Crystal	Space group	Case	Theory	Remark	Result
one N atom on free-standing graphene with a divacancy whose 4 rim atoms each carry one H	-	-	r2SCAN+rVV10	not checked against measurements	further energy gain over its best ordinary site (at a site where it displaces an atom of the sheet, at coarser settings) 2.43 eV
monoclinic hafnium(IV) oxide	P2₁/c	Nb–Y complex (Nb_Hf–Y_Hf), charge +1, spin 1/2, about C1 symmetry, nucleus: Y with 7 O at 2.16 to 2.37 Å, part of the defect, 2.37 Å from the atom with the most spin	HSE06	the isotropic part lacks core polarization	⁸⁹Y hyperfine A-tensor eigenvalue of smallest magnitude 2.56 MHz; intermediate-magnitude principal value of the ⁸⁹Y hyperfine tensor 2.93 MHz; largest-magnitude principal value of the ⁸⁹Y hyperfine tensor 3.16 MHz